SrCa3Li2 in P4mm was studied in PET-MAD-S 1.6 (machine-learned potential), where its lowest optical phonon at the zone centre (negative if imaginary) equals 58.70 cm⁻¹.
MgGa2Se3Te in P1 (+1.5% uniaxial strain along [010], other dimensions held) was studied in SCAN+rVV10, where its calculated band gap equals 2.04 eV.
Cs2AgAuTe2 in P-6m2 (-1% uniaxial strain along [0001]) was studied in DFT (r2SCAN), where its calculated band gap equals 0.00 eV.
EuVNiAs2 in I-4m2 was studied in PBEsol+U, where its volume equals 18.4 Å³/atom.
HfTiTe4 in P2/m (at 1.5 GPa) was studied in r²SCAN+D3(BJ), where its longest distance from Ti to its first shell of neighbours equals 2.784 Å and its change in volume equals -4.467 %.
Within DFT (r2SCAN), Ge5SSe3Te in R3m is found to have a calculated smallest direct gap of 0.741 eV.
Within r²SCAN+D3(BJ), SrCdAsI in R-3m (remark: without LO-TO splitting) is found to have a top optical phonon of 184 cm-1.
VCoSi in F-43m was studied in AM05, where its hole mass (harmonic mean over directions) equals 0.676 m_e.
Within PET-OMat-S (machine-learned potential), SrPdTe in F-43m is found to have a volume of 27.8 Å³/atom.
Ga6PAs3Sb2 in P-4m2 was studied in DFT (r2SCAN), where its energy of formation equals -0.35 eV/atom.
Rb2BaThSe4 in P2/m was studied in DD-PBE0, where its calculated smallest direct gap equals 3.295 eV.
Within DFT (r2SCAN), ZnSiSe3 in R-3 is found to have an energy of formation of -0.44 eV/atom.
Nb5Cr in Cmmm was studied in PET-OMat-S (machine-learned potential), where its energy of formation equals 0.07 eV/atom.
Within r²SCAN+D3(BJ)-ATM, Zr2TiC3 in Immm is found to have a volume of 12.1 Å³/atom.
Within DFT-PBEsol, Ti3Ir2In3 in P-62m is found to have a volume of 17.3 Å³/atom.
Within DFT (LDA), Ca3PN3 in P4/mmm (remark: doubtful: it includes the strain energy of another functional's geometry) is found to have an energy of formation of -0.97 eV/atom.